Compound & Space group & Method & Cell volume per atom [Å³ per atom] \\
\hline
Au$_3$CuSn$_4$ & C2/m & optB88-vdW & 22.9 \\
Sc5Al2N7 & C2/m & DFT (PBE) & 10.7 \\